Computed values

Ta3LaO9 (Pnma, no. 62), neutral La interstitial, 52-atom supercell, elemental reference states by r2SCAN+rVV10 (remark: doubtful: it includes the strain energy of another functional's geometry) → energy of formation -0.06 eV
B5SbAs4 (R3m, no. 160), (11-20)-oriented surface, film 3.4 angstroms in thickness by vdW-DF-C09 → ionization potential (IP) 5.38 eV
Ta2TiTe4 (C2/m, no. 12), (110)-oriented surface, film 3.5 angstroms in thickness by PBEsol+SOC → calculated band gap 0.00 eV
ZnCd2MgO4 (C2/m, no. 12) by PBEsol → lowest q = 0 optical phonon frequency ν_opt (minus sign if imaginary) 98.15 cm⁻¹
AgEuP (P63/mmc, no. 194), Sb incorporated on the P sublattice, 1 in every 8 substituted by r2SCAN → substitution energy 0.44 eV
AlAuMgCa (C2/m, no. 12), (001)-oriented surface, film 7.6 angstroms in thickness by r2SCAN → calculated band gap 0.00 eV
HgTl2Se2 (P21/c, no. 14), neutral Se vacancy, cell size N_atoms = 30 by r2SCAN → average outward breathing displacement of the defect's nearest neighbours -1.175 Å, maximum host-atom displacement 1.257 Å
GaCo3Mg2 (R-3m, no. 166), neutral Co vacancy, cell size N_atoms = 24 by PBEsol+DMFT → maximum PM-phase persistent d-shell moment 0.857 μ_B, max. instantaneous d moment 1.549 μ_B